According to r²SCAN+rVV10, K3AlSe3 [P21/c] has a bulk modulus B of 21 GPa.